| Formula | Symmetry | Theory | per-atom electron population of the occupied Fe(3d) states | Normalized first moment of the occupied Fe 3d projected density of states about the VBM [eV] | per-atom electron population of the occupied O(2p) states | Normalized first moment of the occupied O 2p projected density of states about the VBM [eV] |
|---|---|---|---|---|---|---|
| Na2Li3FeO4 | #58 | r²SCAN+U | 5.8 | -4.84 | 5.3 | -2.00 |